Calculated properties

| crystal | system | method | remark | quadrupole coupling C_Q of ¹⁷O [MHz] |
|---|---|---|---|---|
| amorphous InGaZnO4 (a-InGaZnO4) | O atom (bonded to 2 Ga and 2 Zn; 2.69 Å from the defect) at an O vacancy holding two H (charge 0; as two H on metals; the missing O was bonded to 2 In, 1 Ga and 1 Zn; nearest metals Ga at 2.1 Å, In at 2.2 Å, Zn at 2.3 Å, In at 2.5 Å and Zn at 3.2 Å) | LAK on r²SCAN geometries | such values missed their lab check; a learned potential made the glass | 2.71 |